{"compound": "free-standing (011) slab of polar orthorhombic (Pca21) Hf0.5Zr0.5O2 with 8 cation layers", "system": "polar axis along c, alternating Hf and Zr planes, 4 H2O adsorbed on each surface and 1 H⁺ transferred from the positive to the negative surface per 37 Å² cell", "method": "r2SCAN+rVV10", "remark": "not checked against measurements", "mean cation Bader charge QB in cation layer 7 from the positively polarised surface [e]": 2.68, "mean cation Bader charge QB in cation layer 8 from the positively polarised surface [e]": 2.66}
{"compound": "free-standing (011) slab of polar orthorhombic (Pca21) ZrO2 with 8 cation layers", "system": "[001] polar axis, 1×2 in-plane cell, 1 OH⁻ per 76 Å² cell bound to the positive side, each balanced by one H⁺ bound to the negative side", "method": "r2SCAN+rVV10", "remark": "not checked against measurements", "mean cation Bader charge QB in cation layer 7 from the positively polarised surface [e]": 2.67, "mean cation Bader charge QB in cation layer 8 from the positively polarised surface [e]": 2.62}